First-principles data

Al2SiO (space group I-42d) by r2SCAN meta-GGA => imaginary part of the dielectric constant due to interband transitions at 0.5 eV 0.01, imaginary part of the dielectric constant due to interband transitions at 0.75 eV 0.71, imaginary part of the dielectric constant due to interband transitions at 1 eV 1.8, imaginary part of the dielectric constant due to interband transitions at 1.25 eV 2.9, imaginary part of the dielectric constant due to interband transitions at 1.5 eV 15, imaginary part of the dielectric constant due to interband transitions at 2 eV 18